{"formula": "monoclinic ZrO2", "sg": "P21/c", "case": "Te on O's site, charge 0, on the O site with 3 Zr at 2.05 to 2.16 Å", "xc": "DFT-r2SCAN", "remark": "such values missed their lab check, which had only other elements", "initial-state Zr 3d binding-energy shift from the perfect crystal (one atom 2.6 Å from the defect's centre, the lower in value of 2 sorts there) [eV]": -0.31, "initial-state Zr 3d binding-energy shift from the perfect crystal (one atom 2.6 Å from the defect's centre, the higher in value of 2 sorts there) [eV]": -0.23, "initial-state Zr 3d binding-energy shift from the perfect crystal (one atom 2.8 Å from the defect's centre) [eV]": 0.08, "initial-state Zr 3d binding-energy shift from the perfect crystal (one atom 2.9 Å from the defect's centre) [eV]": 0.00, "initial-state Zr 3d binding-energy shift from the perfect crystal (one atom 3.2 Å from the defect's centre) [eV]": 0.11, "initial-state Zr 3d binding-energy shift from the perfect crystal (one atom 3.4 Å from the defect's centre) [eV]": 0.26}